Calculated properties

PtRh3Y3LaSbTe3(010) in Amm2
functional: DFT-r2SCAN
γ_surf: 1.11 J m⁻²

SnMg2GeP4(103) in I-4
functional: DFT-r2SCAN
γ_surf: 0.88 J m⁻²

ScHfCu2 in Fm-3m, (331) surface
functional: DFT-r2SCAN
γ_surf: 1.73 J m⁻²

Hg3ZnS4 in I-42m, (102) surface
functional: DFT-r2SCAN
γ_surf: 0.31 J m⁻²

GaTa3C(010) in Cmcm
functional: DFT-r2SCAN
γ_surf: 2.56 J m⁻²

W2HfO8(001) in C2/m
functional: DFT-r2SCAN
remark: may be polar
γ_surf: 1.98 J m⁻²

Pd3NiFe8(001) in P4/mmm
functional: DFT-r2SCAN
γ_surf: 1.99 J m⁻²

A15 IrMo3(100)
functional: DFT-PBEsol
γ_surf: 3.17 J m⁻²

RuW(101) in P4/mmm
functional: DFT-r2SCAN
γ_surf: 2.70 J m⁻²

GaZn2GeI3(011) in Pmm2
functional: DFT-r2SCAN
γ_surf: 0.28 J m⁻²

ReTcB4 in Pmma, (111) surface
functional: DFT-r2SCAN
γ_surf: 3.64 J m⁻²

AlIrNb6(111) in Pm-3
functional: DFT-r2SCAN
γ_surf: 2.48 J m⁻²